Simulation summary

HSE06//r2SCAN+rVV10 predicts that the removal of one surface atom as GeCl2(g) on Ge(100)-(2×1) slab with one H per dimer atom, after 3.1 HCl molecules per nm² are adsorbed (periodic surface cell, 1.28 nm² in area) (remark: not checked against measurements; a rebuilt layer, which a real surface needn't reach; an upper bound) has a lowest removal energy found among the sites, with any ligands supplied by the surface of 0.66 eV.
RPBE//r2SCAN+rVV10 gives the removal of one surface atom as SiF2(g) on F-saturated Si(111) (one F bonded to each top Si atom) after 10.4 F per nm² has been adsorbed (periodic surface cell, 1.15 nm² in area) (remark: not checked against measurements; a rebuilt layer, which a real surface needn't reach; an upper bound) a lowest removal energy found among the sites, with any ligands supplied by the surface of 0.36 eV.
HSE06//r2SCAN+rVV10 predicts that the removal of one surface atom as CF(g) on initially bare diamond(100), with symmetric dimers (2×1), after adsorbing 1.0 HF per nm² (1.01 nm² cell) (remark: not checked against measurements; an upper bound; r2SCAN+rVV10's magnetism here may be an artefact) has a lowest removal energy found among the sites, with any ligands supplied by the surface of 8.63 eV.